First-principles data

GGA-PBEsol run on InBi3Se2Te4 (Imm2) finished: formation energy = -0.12 eV per atom
GGA-PBEsol run on Zr₃Ni₄Ge₄ (Immm) finished: formation energy = -0.81 eV per atom
GGA-PBEsol run on Ba₆SnSiO₂ (P4/mmm) finished: formation energy = -1.39 eV per atom
GGA-PBEsol run on CaAlCl₅ (C2/c) finished: formation energy = -1.88 eV per atom
SevenNet-l3i5 (machine-learned potential) run on Ca₄Nb₂O₉ (P6₃/m) finished: formation energy = -2.92 eV per atom
HSE06+D3(BJ) run on InGaSeTe (R3m) finished: formation energy = -0.46 eV per atom
r²SCAN run on CoFe₄Ni₃ (C2) finished: formation energy = -0.03 eV per atom
GGA-PBEsol run on Pb3SeSTe (C2/c) finished: formation energy = -0.46 eV per atom
PET-OMat-S (machine-learned potential) run on TiOsPb (Cmcm) finished: formation energy = 0.33 eV per atom
GGA-PBEsol run on PuH₃ (P6₃/mmc) finished: formation energy = -0.47 eV per atom [observed: PuH3 (phase not stated): formation enthalpy = -33 kcal/mol (298 K)]
HSE06 run on PdCuIn2 (P-6m2) finished: formation energy = -0.22 eV per atom
r²SCAN+D3(BJ) run on C₈H₉NO (P1̄) finished: formation energy = -0.22 eV per atom